Simulation summary

Q: What does transition-state theory on r2SCAN+rVV10 give for tetrakis(dimethylamido)hafnium adsorbed on a full inhibitor layer of butylamine (bound by BuNH2 → C4H11N*; 1.7 per nm²) on amorphous Si3N4 surface with 4.3 NH2 nm⁻² and 4.3 NH nm⁻² (1.16 nm² cell, gas at 10 Pa) (remark: not checked against measurements; one patch of a glass that a learned potential made; the reference layer relaxed to a lower form; the slab has a lower form; with estimated vibrations)?
A: The log10 of the equilibrium fractional coverage by the intact molecule, ignoring reactions (250 °C) is -8.8.

Q: What does r2SCAN+rVV10 give for Mn_5 on 2D hexagonal BN (monolayer) (lowest heaped or upright form)?
A: The shortest Mn-Mn distance within the cluster is 2.56 Å, the shortest distance to a surface N atom is 2.20 Å, the net Bader charge on the cluster is 0.45 e, the net Hirshfeld spin moment on the cluster is 5.1 μB and the adhesion energy against the free cluster frozen in this shape (positive if bound) is 1.04 eV.